DFT results

Formula & Theory & Remark & Result \\
\hline
gas-phase reaction Ti(NMe2)3(SMe) → Ti(NMe2)3 + SMe & PBE0-D3(BJ) & not checked against measurements & ΔH$_{diss}$(298 K) of the bond 321.5 kJ/mol; reaction entropy at 298 K and 1 bar 165 J/(mol K) \\
the gas-phase reaction Mg(vinyl)2 → Mg(vinyl) + vinyl & ωB97M(2)//PBE0-D3(BJ) & not checked against measurements & ΔH$_{diss}$(298 K) of the bond 297.9 kJ/mol \\
gas-phase reaction TeCl(NH2) → TeCl + NH2 & ωB97M(2)//PBE0-D3(BJ) & not checked against measurements; spin-orbit coupling is treated only roughly & ΔH$_{diss}$(298 K) of the bond 240.5 kJ/mol \\
gas-phase reaction Ru(CO)4(PEt3) → Ru(CO)3(PEt3) + CO & ωB97M-V//PBE0-D3(BJ) & this method missed its lab check & ΔH$_{diss}$(298 K) of the bond 140.2 kJ/mol; ΔG (298 K, 1 bar) 91 kJ/mol; ΔG (500 K, 1 bar) 58 kJ/mol; ΔG (700 K, 1 bar) 26 kJ/mol \\